{"compound": "gallium aluminum telluride GaAlTe₃", "space_group": "Cc, No. 9", "system": "silicon at the aluminum position", "method": "r2SCAN+rVV10 with HSE06 band edges", "(+1/−1) CTL above the VBM [eV]": 1.02, "(+1/−1) CTL below the CBM [eV]": 0.38}
{"compound": "P2 S6 Zr1", "space_group": "R3, No. 146", "method": "HSE06 hybrid DFT", "theoretical E_g (monolayer) [eV]": 2.93}
{"compound": "pseudowollastonite (monocalcium silicate)", "space_group": "C2/c, No. 15", "system": "chlorine at the oxygen position, Wyckoff position 8f (0.15, 0.15, 0.19)", "method": "DD-RSH-CAM", "(+1/−1) CTL above the VBM [eV]": 6.46, "(+1/−1) CTL below the CBM [eV]": 2.47}
{"compound": "antimony(III) sulfide", "space_group": "P2₁/m, No. 11", "system": "(011) facet, outermost layer S, subsurface S and S", "method": "r2SCAN+rVV10", "surface energy σ [J/m²]": 0.29}
{"compound": "beta-Li2TiO3", "space_group": "C2/c", "system": "(001) surface, ending in half a plane of Li over 3 O", "method": "r2SCAN meta-GGA", "surface energy σ [J/m²]": 1.04}
{"compound": "B2 Ca1 Ge1 O6", "space_group": "R3̄, No. 148", "system": "fluorine at the oxygen position", "method": "r2SCAN with HSE06 band edges", "luminescence band width at 300 K for capture of a hole by the defect with charge -1 [eV]": 0.88}
{"compound": "Ho2Si4CN6", "space_group": "P21/c", "system": "Si vacancy, site 4e at 0.18 0.23 0.66, in the growth that favours it most", "method": "r2SCAN with HSE06 band edges", "remark": "further charges may be stable", "formation energy for E_F in the middle of the band gap [eV]": 6.64}
{"compound": "Zr-Ni-Ga-Bi compound Zr₂Ni₂GaBi", "space_group": "I4̄2d, No. 122", "system": "(112) facet, outermost layer Zr, subsurface Zr and 2 Ni, from the bulk band edges", "method": "HSE06 hybrid DFT", "electron affinity χ [eV]": 3.04}